{"formula": "orthorhombic TbLu₃Fe₄Si₈", "sg": "No. 25", "xc": "r²SCAN", "density [g/cm³]": 7.26, "energy above competing phases [meV/atom]": 56, "states at Fermi level [per eV per atom]": 0.28}
{"formula": "Fe4Co5", "sg": "I4/mmm", "case": "(211) surface", "xc": "r²SCAN", "surface energy [J/m2]": 2.81}